Crystal & Symmetry & Case & Theory & Remark & Magnetic moment per atom [μB per atom] \\
\hline
Ho2CF2 & P-3m1 & - & v2-sregTM & - & 1.6 \\
NiMg$_2$Br$_6$ & No. 12 & two-dimensional (2D) nanosheet, 2-layer slab & LDA (VWN) & - & 0.2 \\
Pt$_2$Fe & No. 194 & (11$\bar{2}$0) facet, t$_{film}$ = 8.6 Å & DFT-PBEsol & - & 1.3 \\
CsMnInCl6 & P312 & (11-20) surface, 6.5 Å film & optB88-vdW & - & 0.6 \\
CrGaSe3 & P21/m & sheet, 2 layers & r2SCAN+rVV10 & - & 0.6 \\
cobalt dioxide (CoO$_2$) & No. 166 & two-dimensional (2D) nanosheet, 1L & HSE06+D3(BJ) & - & 0.3 \\
TiVO4 & I41md & - & GAM & - & 0.2 \\
TiMo2CrC4 & Pmm2 & - & mBEEF & - & 0.1 \\
TaMn & Pm-3m & (110) surface, 8.6 Å film & DFT-PBEsol & - & 0.2 \\
V$_2$TaN & No. 12 & (001) facet, t$_{film}$ = 8.4 Å & DFT (LDA) & - & 0.1 \\
Y3Sc7 & - & (100) film, about 8 Å thick ({110} on the underlying cubic axes), with Ti for the outermost Sc & DFT-HSE06 & - & 0.5 \\
Ir$_4$Mn & No. 87 & - & DFT (LDA) & not the ground state & 0.4 \\
MnPd2In & Fm-3m & (110) surface, 4.5 Å film & AM05 & - & 1.1 \\
Ga$_2$Fe$_3$ & - & slab model of the (10$\bar{1}$1) surface, approximately 8 Å thick & DFT-HSE06 & - & 1.6 \\
Al$_7$TiO$_{12}$ & No. 1 & - & DFT-r2SCAN & - & 0.1 \\
UFe2P2 & I4/mmm & - & TM & - & 0.2 \\
TaSiP & - & slab model of the (100) surface, ~8 Å thick, indexed on the ordered crystal's axes, outermost Ta replaced by V & DFT-PBEsol & - & 0.1 \\
Cu$_4$Co$_3$ & No. 160 & (11$\bar{2}$0) facet, t$_{film}$ = 6.2 Å & r2SCAN+rVV10 & - & 0.8 \\
CuPt$_4$Ni$_4$ & No. 139 & - & DFT-r2SCAN & - & 0.5 \\
Ni$_5$Co$_6$Fe & No. 71 & (001) facet, t$_{film}$ = 10.3 Å & DFT-PBEsol & - & 1.4 \\
ytterbium orthovanadate (YbVO$_4$) & No. 141 & (100) facet, t$_{film}$ = 10.5 Å & DFT-PBEsol & 4f moments left out & 0.0 \\
Pd$_8$GdLa$_3$Cd$_4$ & No. 166 & - & DFT-PBEsol & - & 0.4 \\
copper metavanadate (CuV$_2$O$_6$) & No. 2 & (110) facet, t$_{film}$ = 12.8 Å & WC & - & 0.1 \\
Li2RuBr6 & R-3 & - & rev-vdW-DF2 & - & 0.2 \\